Simulation summary

Compound	Symmetry	System	Theory	Remark	A<sub>iso</sub>(¹⁷⁷Hf) [MHz]	¹⁷⁷Hf dipolar HFC A<sub>dip</sub> (A∥ = A<sub>iso</sub> + 2A_dip) [MHz]
monoclinic HfO2	P21/c	Ta on Hf's site next to Y on Hf's site, charge -1, spin 1/2, about C1 symmetry, nucleus: Hf with 7 O at 2.04 to 2.24 Å, 3.41 Å from the atom with the most spin	DD-PBE0 on HSE06 geometries	hardly checked against measurements for such a metal; the isotropic part lacks core polarization	21.3	-0.39